First-principles data

[DFT-PBEsol] orthorhombic PbGe2Te3 in Immm: formation enthalpy = -0.15 eV atom⁻¹
[MACE-MPA-0 (machine-learned potential)] monoclinic TaSbO5 in P2/m: V/N = 14.2 Å^3/atom
[DFT-PBE] MgZn7S8 in P3m1, +2% biaxial strain in the (0001) plane: unit-cell parameter a = 7.897 Å, unit cell dimension c = 6.258 Å, mass density = 3.628 g/cc, average nearest-neighbor distance = 2.377 Å, shortest bond length from S to its first coordination sphere = 2.364 Å, distance from sulfur to the furthest atom in its first coordination sphere = 2.466 Å
[DFT-r2SCAN] monoclinic ScInGa2Al2N6 in Cm, (100) biaxial strain, ε = +1%: V/N = 12.4 Å^3/atom
[DFT-PBEsol] cubic Ni2ZnSi in Fm-3m, fixed Ni2ZnGe cell: average nearest-neighbor distance = 2.478 Å, average Si-site bond length (8 nearest neighbors) = 2.478 Å
[DFT-PBEsol] Bi2AuCuS4 in Pm, -0.75% biaxial strain in the (001) plane: E_strain = 0.899 meV per atom, mean biaxial stress (tension positive) = -0.803 GPa
[PET-OMAD-S (machine-learned potential)] trigonal In3Ga2AlN6 in P3m1: bulk modulus K = 152 GPa
[DFT-PBE] rhombohedral In4Ga3PAs6 in R3m: V/N = 26.7 Å^3/atom
[MACE-MPA-0 (machine-learned potential)] orthorhombic AgCuIn2 in Pmm2 (remark: without LO-TO splitting): highest Γ-point phonon frequency = 168 1/cm
[DFT-PBEsol] PdNi2 in P63/mmc: formation enthalpy = 0.18 eV atom⁻¹
[DFT-PBE] gamma-MoC, under uniaxial strain of -0.5% in the [0001] direction: unit-cell parameter a = 2.920 Å, unit cell dimension c = 2.813 Å, mass density = 8.631 g/cc, average nearest-neighbor distance = 2.196 Å, shortest bond length from C to its first coordination sphere = 2.196 Å, distance from carbon to the furthest atom in its first coordination sphere = 2.196 Å; vs experimental value: unstrained MoC (WC type, P-6m2): density 8.774 g/cm³ (298 K, theoretical, from lattice constants); unstrained MoC (γ, hexagonal, P-6m2): a = 2.901 Å
[DFT-PBEsol] orthorhombic Ba3ZrTi2O9 in Pmm2, under uniaxial strain of -2.4% in the [010] direction: unit-cell parameter a = 4.077 Å, unit-cell parameter b = 11.74 Å, unit cell dimension c = 4.171 Å, mass density = 6.181 g/cc, average nearest-neighbor distance = 2.104 Å, shortest bond length from Ti to its first coordination sphere = 1.819 Å